## MgAuAl (Pnma)
DFT (r2SCAN) results
density of states at the Fermi level with spin-orbit coupling: 0.32 per eV per atom

## Fe2CoSn3 (Cmmm)
DFT (r2SCAN) results
shear elastic modulus: 48.7 GPa
Young's modulus E: 124 GPa
Poisson coefficient: 0.28
density: 7.99 g/cc
modulus of hydrostatic compression: 92.6 GPa
universal anisotropy index A^U: 0.35

## Nb2CoPt (P4/mmm)
DFT (r2SCAN) results
DOS at the Fermi level: 0.78 per eV per atom

## (C4H10O2N)Cl·H2O (P1)
r²SCAN+rVV10 results
hole effective mass along a direction 9° from [11−1]: 7.7 m₀
hole effective mass along a direction 21° from [101]: 37 m₀

## Ag2PdGaF6 (P-1)
DFT (r2SCAN) results
closest Ga–F contact distance: 1.86 angstrom
closest Pd–F contact distance: 2.14 angstrom
closest Ag–F contact distance: 2.37 angstrom

## Cs5AcO4 (C2/m)
r²SCAN+rVV10 results
Cs 5p PDOS per atom integrated over occupied states: 5.9
centre of gravity of the occupied Cs 5p states with respect to the top of the valence band: -8.68 eV
Ac 6d PDOS per atom integrated over occupied states: 1.2
centre of gravity of the occupied Ac 6d states with respect to the top of the valence band: -1.36 eV
Ac 5f PDOS per atom integrated over occupied states: 0.5
centre of gravity of the occupied Ac 5f states with respect to the top of the valence band: -1.38 eV

## Li3AuGa2 (I4_1/amd)
DFT (r2SCAN) results
ε_2 at 0.5 eV excluding the intraband (Drude) term: 52
ε_2 at 0.75 eV excluding the intraband (Drude) term: 51
ε_2 at 1 eV excluding the intraband (Drude) term: 25
ε_2 at 1.25 eV excluding the intraband (Drude) term: 13
ε_2 at 1.5 eV excluding the intraband (Drude) term: 8.5
ε_2 at 2 eV excluding the intraband (Drude) term: 6.3

## Tl5GaCl6 (C2/m)
r²SCAN+rVV10 results
formation energy per atom: -1.1 eV per atom